Computed values

Formula, Case, Method, Height above the mid-plane of the sheet [Å], Ga Bader charge [e], "Hirshfeld spin population of Ga, N↑ − N↓ [Bohr magnetons]", Total magnetic moment [Bohr magnetons], Shortest Ga-S distance [Å], Shortest Ga-Ta distance [Å]
one Ga atom on a free-standing 1H-TaS2 sheet with an O impurity on one S site of the upper surface, at the top of the penetration barrier, rev-vdW-DF2, -1.21, 0.71, 0.00, 0.0, 2.16, 2.48